First-principles data

Q: What does r2SCAN+rVV10 give for Ca₄PbGeO₈ (space group Cmmm) (remark: doubtful: it includes the strain energy of another functional's geometry)?
A: The formation energy referenced to the I4/mmm phases of Ca₂GeO₄ and Ca₂PbO₄ is 13.22 meV per atom.